## TiVN in Pmn21
DFT-r2SCAN results
V d-band centre (occupied states only): -2.11 eV